Computed values

- wet-etch step in which HBr in water breaks the Al-Sb bond of the AlSb cluster model AlCl₂(H₂O)-SbH₂, with 3 extra waters treated explicitly, 1 mol L⁻¹ preassembled etchant, direct pathway involving no adduct: ωB97M-V/C-PCM//B3LYP-D4 (remark: this method missed its lab check; the change with temperature is unreliable; the metal has fewer neighbors than in many solids, so may react far more easily than its film; the metal may hold too few waters; ωB97M-V's barriers on metals are below measured ones) log10 k (Eyring, per bond, k in s⁻¹, 80 °C, 1 M preassociated etchant) 3.5
- aqueous-phase reaction of F⁻/NH₄⁺ with the low-k OSG model cluster Si(OSiH₃)(CH₃)₂–OSiH₃ that breaks the Si–O bond, associative reaction path, 1 M etchant as a preformed complex, 3 added explicit waters: r2SCAN-D4/SMD//B3LYP-D4 (remark: this method missed its lab check; the change with temperature is unreliable) log10 k (Eyring, per bond, k in s⁻¹, 80 °C, 1 M preassociated etchant) 0.0
- the aqueous oxidation of the Ge-Ge bond of GeH2(GeH3)-GeH3 (a cluster model of germanium) by H2O2, 4 further explicit waters, etchant at 1 mol/L, one-step oxidation: LC-ωPBE-D3(BJ)/SMD//B3LYP-D4 (remark: this method missed its lab check; the change with temperature is unreliable; ωB97M-V's barriers for Ge and SiGe are far above those from measured etch rates) log10(k_Eyring/s⁻¹) per bond at 80 °C with 1 mol/L etchant -16.6
- Ge–H bond of GeH₂(SiH₃)–H, a SiGe cluster model, cleaved by F⁻ with NH₄⁺ in water, with 3 extra waters treated explicitly, 1 mol L⁻¹ preassembled etchant, direct pathway involving no adduct: PBE0-D3(BJ)/SMD//B3LYP-D4 (remark: this method missed its lab check; the change with temperature is unreliable; ωB97M-V's barriers for Ge and SiGe are far above those from measured etch rates) log10 k (Eyring, per bond, k in s⁻¹, 80 °C, 1 M preassociated etchant) -8.9